DFT results

We ran PBE on trigonal Be1 Cd2 Se2 Te1 in P3m1, trigonal (remark: doubtful) and found that its static k value is 10.8.
We ran PBE on cubic rubidium silicofluoride (uniaxial strain ε = -0.5% along [001]) and found that its static k value is 5.8.
When t-hafnium(IV) oxide (at a pressure of 5 GPa) is calculated with PBE (remark: doubtful), the static k value is 68.1. In experiments on HfO2 (phase not stated), the static permittivity is 25 (gate dielectric).
We ran PBE+D3(BJ) on GeSiC2 in P-6m2 (-0.75% biaxial strain in the (0001) plane) and found that its static k value is 16.6.
When zinc rhodate spinel is calculated with PBEsol (remark: doubtful), the static k value is 12.8.
When γ-magnesium dihydride ((001) plane strained biaxially by +2%) is calculated with PBE, the static k value is 11.2.
When Ga2S2Te in I41md (+3.6% biaxial strain in the (001) plane) is calculated with PBEsol, the static k value is 9.5.
We ran PBE+D3(BJ) on monoclinic zirconium chloride in P2/c, monoclinic (under biaxial strain of +1.5% in the (010) plane, other dimensions fixed) and found that its static k value is 6.0.
When half-Heusler LiMgP (uniaxial ε_[110] = +1%, ε_⊥ = 0) is calculated with PBEsol, the static k value is 11.7.
We ran r²SCAN on fluorite CdF2 in Fm-3m and found that its static k value is 7.9. When it is measured, the static permittivity is 8.33 (fluorite, 298 K).
We ran PBEsol on ReO3-type aluminium trifluoride and found that its static k value is 4.7. As measured, AlF3 (R-3c) has a static permittivity of 6.
When orthorhombic Cl1 Cs1 F1 H1 in Ima2, orthorhombic (under biaxial strain of -1.5% in the (010) plane, other dimensions fixed) is calculated with PBEsol, the static k value is 6.1.
We ran LDA on defect chalcopyrite CdAl2Te4 and found that its static k value is 10.9.
When anti-CdCl2-type Cs2O in R-3m (-2.4% biaxial strain in the (0001) plane) is calculated with PBEsol (remark: doubtful), the static k value is 11.4.
When tetragonal Al3 As2 P1 in I-4m2, tetragonal (uniaxial ε_[100] = +2.25%, ε_⊥ = 0) is calculated with LDA, the static k value is 11.4.
We ran PBEsol on tetragonal Au1 Ba1 F1 Te1 in P4/nmm, tetragonal (remark: doubtful) and found that its static k value is 27.4.
We ran PBE on cubic sodium hydride in Fm-3m, cubic and found that its static k value is 10.0.
We ran PBEsol on hexagonal C2 Si1 Ti1 in P63mc, hexagonal (remark: doubtful) and found that its static k value is 19.5.
We ran PBEsol on tetragonal lithium strontium tin sulfide (Li2SrSnS4) in I-42m, tetragonal (uniaxial strain ε = +1.2% along [100]) and found that its static k value is 10.9.
When ScInN2 in R-3m (+2.4% uniaxial strain along [1-100]) is calculated with PBE, the static k value is 58.3.
We ran PBE on tetragonal indium gallium aluminum nitride (InGa3Al2N6) in P-4m2, tetragonal and found that its static k value is 10.9.
We ran PBEsol on hexagonal Ba2 H3 N1 O6 in P-62m, hexagonal ((0001) plane strained biaxially by +1.2%) and found that its static k value is 10.6.
We ran PBEsol on rhombohedral yttrium indium nitride (YInN2) in R-3m, rhombohedral (at the lattice parameters of ScInN2) and found that its static k value is 25.0.
We ran PBE on 2H-carborundum in P63mc, hexagonal ((0001) plane strained biaxially by +3%) and found that its static k value is 10.9. Measurements on unstrained SiC (phase not stated) find a static permittivity of 10 (300 K).